Crystal & Theory & Shortest Ti–Si bond length between adsorbate and surface [Å] & d$_{min}$(Ti_ads-Ti_surf) [Å] & Shortest O–Si bond length between adsorbate and surface [Å] & Shortest C–Si bond length between adsorbate and surface [Å] & Longest C–C bond in the adsorbed species [Å] & Longest Ti-O bond length in the adsorbate [Å] \\
\hline
Ti(CH3CH(CH3)O)3(CH3C(CH3)O) adsorbed on Si-terminated C54-TiSi2(111) & rev-vdW-DF2 & 2.81 & 2.98 & 1.74 & 2.04 & 1.53 & 2.15 \\